First-principles data

Calculations on CdAg2SiSe4 (No. 121) (-0.5% uniaxial strain along [001]) with DFT-HSE06 yield a calculated smallest valence-to-conduction band gap at the same k-point of 1.432 eV, a strain energy Es of 0.065 meV per atom and a uniaxial stress (tension positive) of -0.163 GPa.

With DFT-HSE06, we obtain for Al4PAs2Sb (No. 82) (on the lattice of Ga4PAs2Sb) a calculated smallest valence-to-conduction band gap at the same k-point of 1.742 eV.